First-principles data

| Crystal | System | Theory | Remark | Bader net atomic charge of the reacting Ti at the saddle point [e] | Bader net atomic charge of the reacting N at the saddle point [e] | Bader net atomic charge of the reacting C at the saddle point [e] | Bader net atomic charge of the reacting H at the saddle point [e] |
|---|---|---|---|---|---|---|---|
| clean TiN(100) | reaction pyrrole → C4H4N* + H* (by C-H scission, with the H going to the surface's N), 1.16 nm² supercell | r²SCAN+rVV10 | its electronic state is in doubt | 1.89 | -1.74 | 0.00 | 0.35 |